[DFT-r2SCAN] Ca2Pd4Si3 (#64): absorption cross section per particle volume (C_abs/V) for a small sphere immersed in water, 400 to 700 nm = 26 μm²/μm³, absorption cross section per particle volume (C_abs/V) for a small sphere immersed in water, 700 to 1350 nm = 5.6 μm²/μm³
[r²SCAN+rVV10] C8H15B9O2Ru (P21): V/N = 9 Å³ per atom
[r²SCAN+rVV10] NiMn2Se5 (#63): Ni 3d orbital occupancy per atom = 8.7, Ni 3d-band center vs. EF (occupied states) = -2.32 eV, Mn 3d orbital occupancy per atom = 5.4, Mn 3d-band center vs. EF (occupied states) = -3.39 eV, Se 4p orbital occupancy per atom = 4.5, Se 4p-band center vs. EF (occupied states) = -3.30 eV
[r²SCAN+rVV10] C7H14BrNO (#2): convex hull distance ΔE_hull = 183 meV/atom, atomization energy per atom = 4.20 eV per atom, volumetric mass density = 1.60 g cm⁻³
[DFT-HSE06] CaPb2O2Cl2 (#12): computed Eg^dir = 3.53 eV, computed SOC-corrected band gap = 3.32 eV, computed smallest direct gap including spin–orbit coupling (SOC) = 3.40 eV
[DFT-r2SCAN] Ba2PtZn3Ge4 (P-4m2): bare conduction-electron plasma energy Ep = 4.43 eV, lowest unscreened intraband plasma energy over electric-field directions = 2.68 eV, energy of the lowest-lying plasmon = 12.35 eV, percentage of solar radiation absorbed by an opaque slab = 39 %, visible light transmission (VLT) through a 10 nm film = 27 %, width of the hyperbolic region = 0.00 eV
[DFT-r2SCAN] La6Zn5Ga (Cmmm): Ga 4s orbital occupancy per atom = 1.2, Ga 4s-band center vs. EF (occupied states) = -5.89 eV, Ga 4p orbital occupancy per atom = 2.1, Ga 4p-band center vs. EF (occupied states) = -1.36 eV
[DFT-r2SCAN] BaRh4B (#191): d ln μ/d ln V of the magnetic moment μ = 8.12, bulk modulus (K) = 152 GPa
[DFT-r2SCAN] Ni2Cu3In (P6/mmm): avg. Bader charge (Ni) = -0.20 e, avg. Bader charge (Cu) = -0.08 e, avg. Bader charge (In) = 0.64 e
[DFT-r2SCAN] K3TmSc2S6 (#12) (remark: 4f levels left out): computed Eg^dir = 2.80 eV
[DFT-r2SCAN] Na2SbO(OH)5 (#2): conduction-band effective mass = 0.47 m_0
[DFT-r2SCAN] MnAuZn2 (#216): unsigned on-site spin magnetic moment (Mn, w/ SOC) = 3.94 Bohr magnetons, total spin magnetic moment with spin-orbit coupling = 3.92 μB per formula unit
[DFT-r2SCAN] La3Pd2Sn7 (#65): reflectivity at 450 nm = 56 %, reflectivity at 550 nm = 55 %, reflectivity at 633 nm = 57 %, reflectivity at 650 nm = 58 %
[r²SCAN+rVV10] Tl3Bi2MnSe6 (#12): Fermi-level DOS projected onto Tl 6s orbitals (per eV per Tl atom) = 0.14, Fermi-level DOS projected onto Tl 6p orbitals (per eV per Tl atom) = 0.055, Fermi-level DOS projected onto Bi 6s orbitals (per eV per Bi atom) = 0.029, Fermi-level DOS projected onto Bi 6p orbitals (per eV per Bi atom) = 0.053, Fermi-level DOS projected onto Mn 3d orbitals (per eV per Mn atom) = 0.52, Fermi-level DOS projected onto Se 4p orbitals (per eV per Se atom) = 0.40
[DFT-HSE06] scheelite-type CsRuO4: computed energy band gap = 1.6 eV
[DFT-r2SCAN] Sc2Al2Ge2C (#139): mean imaginary part of the interband dielectric function from 800 to 2500 nm = 22
[DFT-r2SCAN] Ta2Fe (#139): magnetic moment per atom = 0.3 μB per atom
[DFT-r2SCAN] Mn3Ni9Ga3Al (#221): nearest-neighbour Ni–Ni distance = 2.45 Å, Ni–Ga nearest-neighbor distance = 2.47 Å, Mn–Ni nearest-neighbor distance = 2.49 Å, Ni–Al nearest-neighbor distance = 2.52 Å
[DFT-r2SCAN] Ba3Mg7Ga4 (#12): Fermi-level DOS projected onto Ba 5d orbitals (per eV per Ba atom) = 0.81, Fermi-level DOS projected onto Ga 4s orbitals (per eV per Ga atom) = 0.030, Fermi-level DOS projected onto Ga 4p orbitals (per eV per Ga atom) = 0.87
[r²SCAN+U] Mn4Ta2O9 (#165): unsigned on-site spin magnetic moment (Mn, w/ SOC) = 4.18 Bohr magnetons
[r²SCAN+U] Mn2ScO4 (#74): elastic constant C44 = 70.8 GPa, elastic constant C55 = 64.9 GPa, elastic constant C66 = 13.9 GPa
[DFT-r2SCAN] YPtIn2 (#63): avg. Bader charge (Y) = 1.70 e, avg. Bader charge (Pt) = -1.73 e, avg. Bader charge (In) = 0.02 e
[r²SCAN+U] Sr4ZnFe3O12 (#229): ΔEf = -2.1 eV per atom
[DFT-r2SCAN] Sc4Au3Zn (#166): computed energy band gap = 0.0 eV